Simulation summary

compound & space group & case & method & remark & result \\
\hline
Cs$_{2}$Cd$_{2}$OSe$_{2}$(010) surface & C2/m, No. 12 & 4.3 Å film & HSE06 & - & mean nearest-neighbor separation 2.440 Å; slab thickness between the outermost nuclei 4.211 Å; shortest interatomic distance 2.085 Å \\
In6NP3As2 & Pm & Sn substituting for In (site 2 of 6), 1 in 12 & SCAN+rVV10 & doubtful: it includes the strain energy of another functional's geometry & ΔE$_{sub}$ 0.55 eV \\